Within r²SCAN, fcc Rh(111) with one adsorbed Rh atom per cell (100 Å² surface cell) (remark: not checked against measurements) is found to have a k∥-conserving fraction of electron reflection of 0.64 and a fraction of electrons reflected into a different band of 0.41.